Calculated properties

Within r2SCAN on HSE06 geometries, the complex formed by In incorporated on the Hf sublattice and the Li interstitial in monoclinic HfO2 in No. 14 (charge -1, spin 1/2, about C1 symmetry, nucleus: Li with 4 O at 1.88 to 1.96 Å, 1 In at 2.42 Å and 1 Hf at 2.53 Å, part of the defect, 2.53 Å from the atom with the most spin) (remark: this charge is never the stable one) is found to have an isotropic ⁷Li hyperfine coupling a of -1.56 MHz, an axial ⁷Li hyperfine coupling b (A∥ = a + 2b) of 0.70 MHz, a quadrupole coupling eQVzz/h of ⁷Li of -0.50 MHz and a net spin on the atom (in its Voronoi cell) of 0.011 electrons.